## Hf on W's site in amorphous W2C, mean over sites
RPBE on r2SCAN geometries results
remark: not checked against measurements; a learned potential made the glass; sites were chosen for an easy hop of the host's atom
E<sub>bind</sub> to an adjacent W vacancy (> 0 for attraction): 0.19 eV
vacancy exchange barrier with a neighboring W vacancy: 0.43 eV
vacancy-mechanism activation energy referenced to W self-diffusion, ΔE<sub>m</sub> − E<sub>b</sub> with E<sub>b</sub> positive for attraction: -0.72 eV

## gaseous TePhCl, name: chloro(phenyl)tellurium
G0W0@ωB97X-D3(BJ)//ωB97X-D3(BJ) results
remark: not checked against measurements
E<sub>B</sub> of occupied level 14 (numbered from the HOMO, degenerate levels grouped): 18.9 eV
E<sub>B</sub> of occupied level 15 (numbered from the HOMO, degenerate levels grouped): 20.0 eV
E<sub>B</sub> of occupied level 16 (numbered from the HOMO, degenerate levels grouped): 20.3 eV
E<sub>B</sub> of occupied level 17 (numbered from the HOMO, degenerate levels grouped): 23.9 eV
E<sub>B</sub> of occupied level 18 (numbered from the HOMO, degenerate levels grouped): 24.8 eV
E<sub>B</sub> of occupied level 19 (numbered from the HOMO, degenerate levels grouped): 26.7 eV

## chlorinated monoclinic HfO2(-111), with 2.3 terminal Cl and 6.9 bridging Cl per nm², one impact of a neutral 15 eV Ar atom, incident along the normal, aimed at a point 0.1 Å from the highest Hf atom, on a line that passes 0.10 Å from Hf at the top and 1.27 Å from O 1.5 Å below the top, slab at 0 K, depths below the host's highest atom, negative above it
r2SCAN molecular dynamics results
remark: one trajectory, not a mean
E<sub>kin</sub>,proj(t = 54.8 fs): 3.24 eV
E<sub>kin</sub>,proj(t = 68.4 fs): 4.68 eV
E<sub>kin</sub>,proj(t = 81.9 fs): 4.94 eV
E<sub>kin</sub>,proj(t = 95.1 fs): 5.06 eV
E<sub>kin</sub>,proj(t = 108.2 fs): 5.11 eV
E<sub>kin</sub>,proj(t = 121.3 fs): 5.11 eV

## zircon-type hafnium(IV) silicate, Y<sub>Hf</sub>–H<sub>i</sub> center, charge -1, spin 1/2, about C1 symmetry, nucleus: O with 1 Si at 1.62 Å, 1 Hf at 2.14 Å and 1 Y at 2.25 Å, 1.99 Å from the atom with the most spin
HSE06 hybrid DFT results
remark: this charge is never the stable one
smallest-magnitude principal value of the ¹⁷O hyperfine tensor: -44.0 MHz
intermediate-magnitude principal value of the ¹⁷O hyperfine tensor: -44.4 MHz
largest-magnitude principal value of the ¹⁷O hyperfine tensor: -81.2 MHz
core-polarisation term of the isotropic ¹⁷O HFCC: 9.15 MHz

## β-Si3N4(0001) with 6.0 NH2 and 6.0 NH per nm², reaction N-H* + Ta(NtBu)(NEt2)3 → N-Ta(NHtBu)(NEt2)3* (addition across a double bond), 1.50 nm² cell
HSE06-D3(BJ)//r2SCAN+rVV10 results
remark: not checked against measurements
adsorption energy prior to reaction (negative values indicate binding): -1.09 eV
reaction energy ΔE<sub>r</sub> with respect to the isolated reactants: 0.37 eV
reaction energy from separated reactants to product at the most stable site found: -0.48 eV

## Y-substituted ZnO in the rocksalt structure (cation-site occupancy: 8.33% Y, 4.17% compensating vacancies), no applied stress, one SQS realization with cell contents Zn<sub>42</sub>Y<sub>4</sub>O<sub>48</sub>
r2SCAN+rVV10 results
volume per cation: 20.00 Å3

## a-GaZnO (Ga:Zn = 1:5), H atom (neighbours Ga at 1.58 Å (which has 3 O), Zn at 1.76 Å (3 O); nearest O at 2.44 and 2.60 Å) at an O vacancy holding one H (charge 0; as H on metal; the missing O was bonded to 2 Ga and 1 Zn; nearest metals Ga at 1.8 Å, Ga at 1.8 Å, Zn at 1.9 Å, Zn at 3.3 Å and Zn at 3.4 Å)
LAK on r2SCAN geometries results
remark: a learned potential made the glass; it may ionize in a larger cell; this form is never the stable one in HSE06
local s spin magnetization inside the PAW sphere: 0.027 electrons

## amorphous AlOF, ligand transfer F* + HCOOH → HCOO* + HF, which hands HCOO to a top Al atom (originally bonded to 4 F and 2 O), 1.39 nm² cell
HSE06-D3(BJ)//r2SCAN+rVV10 results
remark: not checked against measurements; one site of one small amorphous model; the starting site has a lower form
energy of the separated products relative to the separated reactants, in the most stable surface configuration found: -0.54 eV

## (0001)-oriented α-Al<sub>2</sub>O<sub>3</sub> with a hydroxylated surface (15.3 bridging OH sites/nm²), band of the C-O stretch of CO bonded to Ru (the higher in wavenumber of 2 such; one mode per cell) at the reacting site after the step Ru(chd)(CO)3 → Ru(chd)(CO)2* + CO (chd = 1,3-cyclohexadiene), computational cell 1.4 nm² in area
rev-vdW-DF2 results
remark: not checked against measurements; the product may have lower forms
infrared intensity per cell for polarization perpendicular to the surface: 2.5 km/mol

## cubic diamond (carbon), S<sub>C</sub>–Si<sub>C</sub> center, charge -1, spin 1/2, about Cs symmetry, nucleus: Si with 3 C at 1.72 to 1.73 Å and 1 S at 1.93 Å, part of the defect, 2.73 Å from the atom with the most spin
HSE06 hybrid DFT results
local spin population from Voronoi analysis: 0.012 electrons
integrated s spin density inside the atomic PAW sphere: 0.003 electrons
p-projected spin magnetization within the atom's PAW sphere: -0.001 electrons
d-orbital spin population in the atom's PAW sphere: 0.005 electrons

## interstitial H near the interface of amorphous Al2O3 on monolayer MoS2, 0.4 Å into the monolayer MoS2 from interface 1, bonded to 1 O at charge +1, bonded to 1 S at charge -1
TASK results
remark: one site in one model; shallow levels aren't counted; its depth differs with its charge
q (stable for all E<sub>F</sub> in the 1L-MoS<sub>2</sub> gap): 1 e

## ZnInGaO<sub>4</sub> (IGZO) (R3m), Er<sub>Zn</sub> center, modeled as ordered, q = +1 defects at 1E20/cm³, no phonon scattering by electrons or holes
r2SCAN + T-matrix and Boltzmann transport results
remark: this method missed its lab check on dopants that give free carriers; the defect's scattering is probably a little low; the real, disordered material conducts heat much less well
phonon thermal conductivity parallel to the c-axis at T = 300 K: 13.3 W/(m K)

## wurtzite BeO containing 41.7 at.% zinc relative to total cations, cell relaxed to zero stress, single Be<sub>28</sub>Zn<sub>20</sub>O<sub>48</sub> SQS, lowest-energy polarization inversion path found with no imposed uniformity, 48 f.u.
r2SCAN+rVV10 results
remark: not checked against measurements
polarisation switching barrier: 51.6 meV per formula unit

## RhF<sub>6</sub> adsorbed on Si-terminated MnP-structured RhSi(011) (b < a < c) precovered with 10.1 F nm⁻², slab area 1.58 × 10⁻¹⁴ cm² per cell
rev-vdW-DF2 results
remark: the surface itself rearranges; it may split as it lands; the layer has a lower arrangement that the search missed; may include a further rebuilding of the surface
shortest F–Si bond length between adsorbate and surface: 1.69 Å
shortest F–Rh bond length between adsorbate and surface: 2.20 Å
d<sub>max</sub>(Rh-F) within the adsorbate: 2.17 Å

## Ru(0001), with a quarter layer of O in hcp hollows (2×2), band of the antisymmetric C-H stretch of CH3 bonded to N (the 2nd highest in wavenumber of 3 such; 2 modes per cell) at the reacting site after the step Hf(NMe2)4 → Hf(NMe2)3* + NMe2*, 1.0 nm² cell
rev-vdW-DF2 results
remark: the product may have lower forms
avg. bond length (stretching bonds): 1.109 Å

## BiSbTe<sub>3</sub> (P2/m), H<sub>i</sub> center, alloy with an ordered atomic arrangement
r2SCAN+rVV10 results
r<sub>min</sub>(H–Sb), charge state q = -1: 1.78 Å

## Ar diffusion along the coincidence interface of Ru(0001) with Ti-terminated TiN(111), matched at 16:13 surface cells, rotated by 13.9°, TiN strained by 0.3% and 0.3%
RPBE results
remark: the same calculation in r2SCAN missed its lab check; an idealized interface
Q ∥ [2-1-10] (incl. any defect formation): 3.04 eV
Q ∥ [01-10] (incl. any defect formation): 3.04 eV
activation energy difference relative to bulk diffusion, along the easiest direction: -0.47 eV
segregation-corrected activation energy difference, Q<sub>gb</sub> + E<sub>seg</sub> − Q<sub>bulk</sub> (easiest direction): -2.22 eV

## reaction H2* → 2 H* on Ni-terminated δ-Ni2Si(100) (axes b < a < c) precovered with 5.7 Cl per nm², slab area 1.05 × 10⁻¹⁴ cm² per cell
RPBE//rev-vdW-DF2 results
remark: the barrier may be too high, as the path starts above the reactants' lowest state
E<sub>TS</sub> − E<sub>IS</sub>, with the adsorbed reactant as initial state: 0.47 eV
activation energy of the reverse reaction from the separately adsorbed products: 0.49 eV
transition-state energy referenced to the vapor-phase reactant: 0.18 eV
transition-state energy relative to that on the clean surface, both referenced to the gas phase: 0.08 eV

## gaseous V(SiMe3)Cl3, name: trichloro(trimethylsilyl)vanadium
B2GP-PLYP-D3(BJ)//ωB97X-D3(BJ) results
remark: not checked against measurements; spin-contaminated
vertical ionization energy: 7.85 eV
adiabatic ionization energy (rearranged cation): 6.46 eV
vertical EA: 2.65 eV
EA_adiab: 3.27 eV
vertical detachment energy of the anion: 3.82 eV

## elementary step CHC* → C2* + H* at the Al/Ru-terminated (110) surface of RuAl
optB88-vdW//rev-vdW-DF2 results
remark: the same calculation in rev-vdW-DF2 missed its lab check
E<sub>TS</sub> − E<sub>IS</sub>, with the adsorbed reactant as initial state: 1.24 eV

## gas-phase adduct of Ru(OH)<sub>2</sub>Cl<sub>2</sub> with H<sub>2</sub>O preceding protonolysis to Ru(OH)<sub>3</sub>Cl and HCl, total electron spin 0
PW6B95-D3(BJ)//ωB97X-D3(BJ) results
remark: not checked against measurements
relative enthalpy ΔH at 298 K (isolated reactants taken as zero): -87.5 kJ mol⁻¹

## P42/nmc-phase Hf<sub>0.5</sub>Zr<sub>0.5</sub>O<sub>2</sub> whose cation sites are 3.12% Zn and whose O sites are 1.56% vacant, the vacancies compensating the dopant, epitaxial constraint: polar phase (111), biaxial strain +2%, orientation of lowest energy for this phase, 1 SQS, Zr<sub>16</sub>Hf<sub>15</sub>ZnO<sub>63</sub>
r2SCAN+rVV10 results
remark: not checked against measurements; the tetragonal cell is distorted, and is tetragonal only on average
ε<sub>∞</sub> (mean): 4.84

## B4C (Cm), interstitial Mn, in the growth that favours it most, with chemical potentials relative to the elements of -0.91 eV for Mn
r2SCAN with HSE06 band edges results
remark: a lower state may be missing; not checked against measurements
midgap formation energy: 4.97 eV

## NO adsorbed on hydroxylated bixbyite In2O3(111), with 3.4 bridging OH per nm², coverage 0.56 per nm², intact
RPBE-D3//r2SCAN+rVV10 results
remark: not checked against measurements
adsorbate binding energy E<sub>b</sub> (more negative = stronger binding): -0.27 eV